First-principles data

According to SG4, Cd6Se3Te2S [P31m] has a volume of 29 Å³/atom.